Computed values

* 4H-SiC (space group P63mc), O on C's site next to S on C's site, 4H polytype, charge +1, spin 1/2, on the hexagonal site of C and the hexagonal site of C, about C1 symmetry, nucleus: Si with 1 O at 1.81 Å and 3 C at 1.84 to 1.87 Å, with the most spin: DFT-HSE06 (remark: probably depends on the cell's size; sensitive to the k-mesh) Voronoi spin population of the atom 0.107 electrons, site-projected net spin of s character (PAW sphere) 0.003 electrons, spin-up minus spin-down p occupation in the atom's PAW sphere 0.034 electrons, Nd↑ − Nd↓ in the atom's PAW sphere 0.008 electrons
* HfO2 (space group Pca21), La on Hf's site next to interstitial H, charge +1, spin 1/2, about C1 symmetry, nucleus: La with 8 O at 2.25 to 2.91 Å and 1 H at 2.87 Å, part of the defect, 2.3 Å from the atom with the most spin: PBEsol on HSE06 geometries (remark: a lower, rearranged state exists; the electron may be partly the host's own) Voronoi spin population of the atom 0.037 electrons
* hexagonal lanthanum(III) oxide, substitutional Si impurity at the La site complexed with a substitutional Zr impurity at the La site, charge +1, spin 1/2, about Cs symmetry, nucleus: La with 7 O at 2.40 to 2.66 Å, 4.01 Å from the atom with the most spin, mean of 2 alike: DFT-HSE06 (remark: this charge is never the stable one) Voronoi spin population of the atom 0.004 electrons, Nd↑ − Nd↓ in the atom's PAW sphere 0.002 electrons, Nf↑ − Nf↓ in the atom's PAW sphere 0.001 electrons
* ordered Hf0.5Zr0.5O2 (space group Pc), substitutional W impurity at the Hf site complexed with a substitutional Y impurity at the Zr site, polar orthorhombic phase, Hf and Zr in alternate (001) planes, charge -1, spin 1, about C1 symmetry, nucleus: Hf with 7 O at 2.05 to 2.24 Å, 3.52 Å from the atom with the most spin: PBEsol on HSE06 geometries Voronoi spin population of the atom 0.005 electrons
* diamond-cubic Ge (space group Fd-3m), Ag on Ge's site, at the measured lattice, charge -2, spin 1/2, about Cs symmetry, nucleus: Ge with 4 Ge at 2.45 to 2.46 Å, 4.01 Å from the atom with the most spin, mean of 2 alike: PBEsol on HSE06 geometries (remark: probably depends on the cell's size; sensitive to the k-mesh) Voronoi spin population of the atom 0.030 electrons
* diamond cubic Si (space group Fd-3m), Be on Si's site, charge -1, spin 1/2, about Cs symmetry, nucleus: Si with 4 Si at 2.36 to 2.37 Å, 2.36 Å from the atom with the most spin, mean of 2 alike: PBEsol on HSE06 geometries (remark: probably depends on the cell's size) Voronoi spin population of the atom 0.017 electrons
* rutile SnO2 (space group P42/mnm), Mo on Sn's site, charge +1, spin 1/2, about D2h symmetry, nucleus: Sn with 6 O at 2.06 to 2.11 Å, 3.73 Å from the atom with the most spin, mean of 4 alike: DD-PBE0 on HSE06 geometries Voronoi spin population of the atom 0.004 electrons
* GaAs (gallium(III) arsenide), substitutional Hf impurity at the Ga site, charge 0, spin 1/2, about D2 symmetry, nucleus: Ga with 4 As at 2.44 to 2.45 Å, 8.04 Å from the atom with the most spin, mean of 4 alike: r2SCAN on HSE06 geometries (remark: another electronic state than HSE06's) Voronoi spin population of the atom 0.003 electrons